| compound | case | theory | remark | result |
|---|---|---|---|---|
| amorphous SiO2 | one HCl molecule, at one cell's lowest site, centred 3.31 Å from the nearest atom of the undisturbed glass, closest contact H to O 2.06 Å, at rest | r²SCAN+rVV10 | a learned potential made the glass | Bader charge of the molecule -0.01 e; bond length in the molecule 1.291 Å; largest displacement of an atom of the glass 0.04 Å; strain energy of the glass 0.02 eV |
| organosilicate glass (SiCOH) with two methyl groups to three Si (modelled as Si27C18O45H54) | one triplet O2 molecule, at one cell's lowest site, centred 3.13 Å from the nearest atom of the undisturbed glass, closest contact O to H 2.70 Å, at rest | r²SCAN+rVV10 | the glass is a bond-switching model; the search can miss sites where the gas takes an electron or reacts | Bader charge of the molecule -0.01 e; share of the free molecule's spin that stays on it 0.99; bond length in the molecule 1.224 Å; largest displacement of an atom of the glass 0.19 Å; strain energy of the glass 0.00 eV |
| hydrogenated amorphous carbon (a-C:H) with 36% H (modelled as C96H54) | one N2 molecule, at one cell's bottleneck, in a ring of 17 C atoms, centred 1.58 Å from the nearest atom of the undisturbed glass, closest contact N to H 2.01 Å, at the transition state | r²SCAN+rVV10 | the glass is a bond-switching model; for the intact gas, which may also react with the glass | Bader charge of the molecule -0.10 e; bond length in the molecule 1.115 Å; largest displacement of an atom of the glass 0.63 Å; strain energy of the glass 0.81 eV |